Calculations on the (011) surface of BaTeS3 (Pnma) (ending in S over Ba) with r²SCAN+rVV10 yield a surface energy σ of 0.4 J/m2. With DFT-r2SCAN, we obtain for the (110) surface of rutile MgF2 (P42/mnm) (ending in F over Mg2F2) a surface energy σ of 0.8 J/m2.